Simulation summary

Crystal  Symmetry  Functional  Real permittivity ε′ at 633 nm  Dielectric loss factor ε″ at 633 nm wavelength
tetragonal Sr4Nb3O10  I4/mmm  r²SCAN  -0.53  0.25
BaSrAuGeSi2  Fmmm  r²SCAN  10  18